AlBAs₂ (space group Cm, No. 8) | DFT-PBEsol | volume 18.8 Å^3/atom